| Compound | Symmetry | System | Theory | Result |
|---|---|---|---|---|
| Sn3Te4 | R-3m | - | r²SCAN+rVV10 | modulus of elasticity in shear 9 GPa; elastic modulus 24 GPa |
| (1 1 0) Fe2Ni5Ga surface | #69 | - | r²SCAN | specific surface energy 1.9 J/m² |
| beta-niobium(V) oxynitride | - | temperature: 300 | Boltzmann equation in PET-MAD, on a structure that the potential relaxed and DFT didn't | relative weight of the Wigner coherence term in κ_lat at 300 K (BTE with an ML interatomic potential) 2.11 %; four-phonon scattering fraction for heat-carrying phonons at 300 K (BTE, MLIP) 2.4 %; MFP below which phonons contribute 50% of κ_lat at 300 K (ML potential, BTE) 46.7 nm; phonon thermal conductivity along a at 300 K from the BTE with MLIP force constants 17.71 W/(m K); MLIP-based phonon thermal conductivity in the b direction at 300 K from Boltzmann transport theory 18.72 W/(m K); κph ∥ c (300 K, BTE, ML potential) 19.56 W/(m K) |
| Rb2SiS3 | #12 | - | perturbation theory (r²SCAN) | ion-clamped dielectric constant passed to AMSET 3.2 |
| Zr2Ag3 | #129 | - | r²SCAN | volume 19 A^3/atom |
| MgMnTiO4 | P4322 | - | r²SCAN+U | bulk elastic modulus 156 GPa |
| scheelite hafnium germanate | - | - | r²SCAN+rVV10 | κL along the highest-κ direction at 300 K (r2SCAN, BTE) 14.58 W/(m K) |
| Al11O15N | #1 | - | r²SCAN | κL along the highest-κ direction at 300 K (r2SCAN, BTE) 30.19 W/(m K); lattice thermal conductivity enhancement on isotopic purification at 300 K (r2SCAN) 0.05 % |
| CoSeCl | #12 | gap: G0W0, wavelength: 193, thickness: 500 | r²SCAN+rVV10 with independent particles and G0W0's gap, where absorption reaches 1 per μm | E(α = 1 μm⁻¹) 1.52 eV |
| La2InO | Cmcm | (110) surface | r²SCAN | specific surface energy 0.8 J/m² |
| Rh2As | Fm-3m | - | GGA-PBEsol | volume 15 A^3/atom |
| TaGa | #123 | - | r²SCAN | net spin moment 0.0 μB/atom |
| NaLiTe | #62 | - | DD-RSH-CAM with spin-orbit coupling | calculated energy gap 3.6 eV |
| Er4O4S3 | #38 | temperature: 300 | HSE | lattice part of the thermal conductivity parallel to c at 300 K (Boltzmann transport theory, HSE06 hybrid DFT) 3.21 W/(m K) |
| stannite Cu2HgSiTe4 | #121 | - | r²SCAN+rVV10 | κL along a at 300 K (BTE, r2SCAN) 2.81 W/(m K); lattice thermal conductivity along the b axis at 300 K (BTE, r2SCAN) 2.81 W/(m K); lattice thermal conductivity along the c axis at 300 K (BTE, r2SCAN) 2.21 W/(m K); thermal-conductivity-weighted median phonon mean free path at 300 K from r2SCAN BTE calculations 83.2 nm; lattice contribution to the thermal conductivity at 300 K (directional average, single isotope per element, r2SCAN + BTE) 2.64 W/(m K); four-phonon scattering fraction for heat-carrying modes at 300 K from the Boltzmann transport equation with r2SCAN 22.4 % |
| ReAlGe | I4mm | - | r²SCAN+rVV10 | κL along a at 300 K (BTE, r2SCAN) 23.03 W/(m K); lattice thermal conductivity along the b axis at 300 K (BTE, r2SCAN) 23.03 W/(m K); lattice thermal conductivity along the c axis at 300 K (BTE, r2SCAN) 19.57 W/(m K); thermal-conductivity-weighted median phonon mean free path at 300 K from r2SCAN BTE calculations 60.7 nm; lattice contribution to the thermal conductivity at 300 K (directional average, single isotope per element, r2SCAN + BTE) 22.58 W/(m K); four-phonon scattering fraction for heat-carrying modes at 300 K from the Boltzmann transport equation with r2SCAN 4.8 % |